Computed values

Crystal; Symmetry; System; Method; Remark; Result
NaAuC2N2; R-3; at 7.5 GPa; DFT (r2SCAN); doubtful; directional harmonic mean hole mass ⟨1/mh*⟩⁻¹ 0.131 m_e
trigonal Co2Rh; P-3m1, no. 164; -; DFT (PBE); -; magnetization M 1.39 μB/atom